Computed values

FePt3 (I4/mmm) was studied in DFT-PBEsol, where its electronic DOS in a window of about ±0.2 eV centered on the Fermi energy equals 1.106 states/eV per atom, its average Fermi velocity equals 2.777 10⁵ m/s, its DOS spin polarization near E$_{F}$ equals -7.38 %, its largest local spin magnetic moment μ$_{spin}$ equals 3.075 μB and its orbital magnetic moment of the most magnetic element equals 0.094 μB. Experimentally, FePt3 (Cu3Au type, Pm-3m) has an ordered moment of 3.3 μB (for Fe, atomically ordered, neutron diffraction).
Ag3 Cu5 (P2/m, no. 10) was studied in HLE17 (remark: doubtful: the k-mesh, or the interpolation on it, may be too coarse), where its electronic DOS in a window of about ±0.2 eV centered on the Fermi energy equals 0.262 states/eV per atom.
Within DFT-r2SCAN, Cu2Al5 (R-3m) (+1.6% biaxial strain in the (0001) plane, other dimensions held) is found to have an electronic DOS in a window of about ±0.2 eV centered on the Fermi energy of 0.333 states/eV per atom, a strain energy per atom of 5.373 meV/atom and a direction-averaged in-plane stress σ$_{ip}$ (positive for tension) of 3.578 GPa.
Within DFT-PBEsol, Ga4NP2As (Pmm2) is found to have an electronic DOS in a window of about ±0.2 eV centered on the Fermi energy of 0.023 states/eV per atom.
Fe4 Ga1 In1 N2 (P$\bar{6}$m2, no. 187) was studied in DFT-r2SCAN, where its electronic DOS in a window of about ±0.2 eV centered on the Fermi energy equals 0.450 states/eV per atom, its DOS spin polarization near E$_{F}$ equals 20.73 % and its largest local spin magnetic moment μ$_{spin}$ equals 2.612 μB.
Ca1 In2 Sb1 (P4/mmm, no. 123) (at 4.5 GPa) was studied in mBEEF, where its electronic DOS in a window of about ±0.2 eV centered on the Fermi energy equals 0.423 states/eV per atom.
Ti$_{2}$AlC MAX phase (P6$_{3}$/mmc, no. 194) (+2% uniaxial strain along [0001]) was studied in MS-PBEl, where its electronic DOS in a window of about ±0.2 eV centered on the Fermi energy equals 0.347 states/eV per atom.
Ir1 La1 Pd1 Sb2 (P4/nmm, no. 129) (-4.5% uniaxial strain along [001]) was studied in DFT-PBEsol, where its electronic DOS in a window of about ±0.2 eV centered on the Fermi energy equals 0.438 states/eV per atom, its strain energy per atom equals 12.15 meV/atom and its uniaxial tensile stress (negative in compression) equals -3.774 GPa.
Within DFT-HSE06, Cr4 Mo1 (R$\bar{3}$m, no. 166) is found to have an electronic DOS in a window of about ±0.2 eV centered on the Fermi energy of 0.449 states/eV per atom.
Br1 Ce2 Cl1 Se2 (P$\bar{4}$m2, no. 115) was studied in DFT-PBEsol, where its electronic DOS in a window of about ±0.2 eV centered on the Fermi energy equals 2.860 states/eV per atom, its DOS spin polarization near E$_{F}$ equals 97.76 % and its largest local spin magnetic moment μ$_{spin}$ equals 0.933 μB.
Within vdW-DF, Fe1 Pd3 Ti4 (P4/mmm, no. 123) is found to have an electronic DOS in a window of about ±0.2 eV centered on the Fermi energy of 1.064 states/eV per atom.
Hf2 Ni1 Sb1 Ti4 (Pm, no. 6) (+1.6% biaxial strain in the (100) plane) was studied in HSE12s, where its electronic DOS in a window of about ±0.2 eV centered on the Fermi energy equals 0.756 states/eV per atom, its strain energy per atom equals 6.421 meV/atom and its direction-averaged in-plane stress σ$_{ip}$ (positive for tension) equals 3.496 GPa.
ScSi$_{2}$ (scandium disilicide) (Cmcm, no. 63) (+4.5% shear strain between [010] and [100]) was studied in DFT-PBEsol, where its electronic DOS in a window of about ±0.2 eV centered on the Fermi energy equals 0.373 states/eV per atom, its strain energy per atom equals 8.696 meV/atom and its σ$_{shear}$ equals 3.792 GPa.
Within HSE03, SrYMg4Pt2 (Amm2) (+2% uniaxial strain along [100]) is found to have an electronic DOS in a window of about ±0.2 eV centered on the Fermi energy of 0.471 states/eV per atom.
Ti4Fe5Ga (P4/mmm) was studied in HSE12, where its electronic DOS in a window of about ±0.2 eV centered on the Fermi energy equals 0.153 states/eV per atom.
Al1 Au1 B2 V4 (P$\bar{6}$m2, no. 187) was studied in DFT (LDA), where its electronic DOS in a window of about ±0.2 eV centered on the Fermi energy equals 0.471 states/eV per atom.
Zr3Fe2Cu (Cmmm) (+2% biaxial strain in the (001) plane, other dimensions held) was studied in AM05, where its electronic DOS in a window of about ±0.2 eV centered on the Fermi energy equals 0.721 states/eV per atom.
LaMnO$_{3}$ (lanthanum manganese oxide) (Imma, no. 74) was studied in DFT-PBEsol, where its electronic DOS in a window of about ±0.2 eV centered on the Fermi energy equals 0.250 states/eV per atom, its DOS spin polarization near E$_{F}$ equals -15.11 % and its largest local spin magnetic moment μ$_{spin}$ equals 3.368 μB. Experiment gives LaMnO3 (orthorhombic, Pnma) an ordered moment of 3.7 μB (for Mn, 4.2 K).
Within DFT-HSE06, Pd3 V1 (P6$_{3}$/mmc, no. 194) is found to have an electronic DOS in a window of about ±0.2 eV centered on the Fermi energy of 0.492 states/eV per atom and a largest local spin magnetic moment μ$_{spin}$ of 2.216 μB.
Cd4Sb2Se (I4/mmm) (on the lattice of Cd4Sb2S) was studied in HSEsol+SOC, where its electronic DOS in a window of about ±0.2 eV centered on the Fermi energy equals 0.312 states/eV per atom.
Within DFT-PBEsol, Ag1 Mn1 S2 (P6$_{3}$/mmc, no. 194) is found to have an electronic DOS in a window of about ±0.2 eV centered on the Fermi energy of 0.404 states/eV per atom, a DOS spin polarization near E$_{F}$ of -50.31 % and a largest local spin magnetic moment μ$_{spin}$ of 2.048 μB.
Ge3Sn4 (P-3m1) was studied in DFT-PBEsol, where its electronic DOS in a window of about ±0.2 eV centered on the Fermi energy equals 0.514 states/eV per atom.
Within DFT-HSE06, HfZrW2Si4 (Pmmm) is found to have an electronic DOS in a window of about ±0.2 eV centered on the Fermi energy of 0.426 states/eV per atom.
Within DFT-HSE06, LuNiZn4 (F-43m) (on the lattice of LuRuZn4) is found to have an electronic DOS in a window of about ±0.2 eV centered on the Fermi energy of 0.499 states/eV per atom.
Nb1 Pt1 Ru2 (P4/mmm, no. 123) was studied in SCAN+rVV10, where its electronic DOS in a window of about ±0.2 eV centered on the Fermi energy equals 0.697 states/eV per atom and its average Fermi velocity equals 4.835 10⁵ m/s.
Au1 In1 Ni1 Pd1 (Pmmm, no. 47) was studied in DFT-HSE06, where its electronic DOS in a window of about ±0.2 eV centered on the Fermi energy equals 0.165 states/eV per atom.
Within DFT-r2SCAN, Co7 Sn1 (Fm$\bar{3}$m, no. 225) is found to have an electronic DOS in a window of about ±0.2 eV centered on the Fermi energy of 0.638 states/eV per atom, a DOS spin polarization near E$_{F}$ of -46.90 % and a largest local spin magnetic moment μ$_{spin}$ of 1.863 μB.
DyCuOSe (P4/nmm) (-1.5% biaxial strain in the (100) plane) was studied in DFT-PBEsol, where its electronic DOS in a window of about ±0.2 eV centered on the Fermi energy equals 1.491 states/eV per atom, its DOS spin polarization near E$_{F}$ equals -97.94 %, its largest local spin magnetic moment μ$_{spin}$ equals 4.764 μB, its strain energy per atom equals -2.109 meV/atom and its direction-averaged in-plane stress σ$_{ip}$ (positive for tension) equals -2.360 GPa.
Cu7 Pd3 (C2/m, no. 12) (-1.2% uniaxial strain along [001]) was studied in DFT-HSE06, where its electronic DOS in a window of about ±0.2 eV centered on the Fermi energy equals 0.202 states/eV per atom, its strain energy per atom equals 1.103 meV/atom and its uniaxial tensile stress (negative in compression) equals -2.252 GPa.
Ag1 In2 P1 (Cmcm, no. 63) was studied in MS-PBEl, where its electronic DOS in a window of about ±0.2 eV centered on the Fermi energy equals 0.405 states/eV per atom.
Within rMS-RPBEl, Hf1 Mg2 O6 Sb1 (R3, no. 146) (remark: doubtful: the average over energy may be far from the value at the Fermi level itself, and can even change the other way) is found to have an electronic DOS in a window of about ±0.2 eV centered on the Fermi energy of 0.416 states/eV per atom.
Ni2 Se1 (Cmcm, no. 63) was studied in DFT (LDA), where its electronic DOS in a window of about ±0.2 eV centered on the Fermi energy equals 1.130 states/eV per atom.